Simulation summary

Formula & Symmetry & System & Functional & Remark & Result & observed \\
\hline
orthorhombic TaTi & #65 & - & optB86b-vdW & - & DOS within ~0.2 eV of EF 1.732 states/eV per atom; average band velocity magnitude at EF 3.665 10⁵ m/s & - \\
hexagonal AsB & #187 & atomically thin sheet, 2-layer-thick film & LDA & - & calculated energy band gap 0.6 eV & bulk AsB (F-43m): band gap 1.8 eV (approximate value) \\
(11-20) rhombohedral Pb3S4SeSn2 surface & #160 & d_slab = 4.2 Å & PBE & - & mean nearest-neighbour (NN) spacing 2.689 Å; slab thickness d between the centres of the outermost atoms 2.157 Å; min. internuclear distance 2.621 Å & - \\
GeSc4Te7 & P-3m1 & neutral Sc vacancy (site 2 of 2), 36-atom cell & PBEsol & doubtful: the moment doesn't fit the electron count, so bands are partly filled on this k-mesh & total spin moment ms of the cell 0.751 μB; maximum local spin moment 0.117 μB & - \\
(1 0 0) monoclinic Mo2NbW2 surface & #12 & d_slab = 6.5 Å & PBE & - & surface formation energy 3.4 J m-2 & - \\
monoclinic CdMgO4Zn2 & #8 & Fe atom occupying a Zn lattice site (site 2 of 2), 1 out of 8 & PBEsol & doubtful: the moment doesn't fit the electron count, so bands are partly filled on this k-mesh & total spin moment ms of the cell 4.544 μB; maximum local spin moment 3.773 μB & - \\
cubic Cs2F6Si & #225 & Sb atom occupying a Si lattice site, 1 out of 4 & r2SCAN & - & total spin moment ms of the cell 1 μB; maximum local spin moment 0.166 μB & - \\
rhombohedral Al2NbRu4Ti & #166 & - & PBEsol & - & C33 385.8 GPa; C44 109.8 GPa; VRH Poisson's ratio 0.300; isotropic aggregate VP 6.584 km/s; transverse sound velocity vt of the polycrystalline aggregate 3.519 km/s; Debye temperature from elastic wave velocities 485.4 K & - \\
S2TiV & - & (010)-oriented film, thickness ≈ 12 Å, indices referred to the ordered cell & PBE & - & workfunction 2.8 eV & - \\
(0001) hcp Ag surface & - & d_slab = 4.7 Å & SCC-DFTB (tight binding) & - & DOS within ~0.2 eV of EF 0.345 states/eV per atom & - \\
monoclinic HfSSe & #12 & atomically thin sheet, 3-layer-thick film & PBE+D3(BJ) & - & cleavage energy Ecl 0.4 J m-2 & - \\
tetragonal ordered Al0.75In0.25 & #139 & neutral In antisite on the Al site (site 1 of 2), 36-atom supercell & PBEsol & - & DOS within ~0.4 eV of EF 0.455 states/eV per atom & - \\
orthorhombic AlGa2N3 & #44 & neutral N vacancy (next to 2 Al and 2 Ga), vs. pure elements, 30 atoms/cell & PET-OMat-S (machine-learned potential) & - & formation energy 3.5 eV & - \\
tetragonal BiSeTh & #129 & - & r2SCAN & - & calculated energy band gap 0.0 eV & - \\
hexagonal AlO6ScY2 & #187 & neutral Li interstitial defect, 30-atom supercell & PBEsol & doubtful & total spin moment ms of the cell 0.940 μB & - \\
As2Se3 & C2/m & sheet, 1 layer & HSE06 & - & calculated lowest direct band-gap energy E_dir 1.384 eV & bulk As2Se3 (phase not stated): smallest direct gap 2.2 eV (single crystal, optical absorption and photoconduction) \\